{"formula": "clean (-111)-oriented monoclinic HfO₂ surface", "case": "surface Hf atom (bonded to 6 O, and to N of the adsorbate; 1.1 Å below the adsorbate-free surface's top heavy atom) beside intact adsorbed aniline, at a coverage of 0.76/nm²", "xc": "r2SCAN on r2SCAN+rVV10 geometries", "atoms-in-molecules (AIM) charge on Hf in the ground state [e]": 2.64, "Bader charge of Hf with the core hole (hole charge included) [e]": 2.75}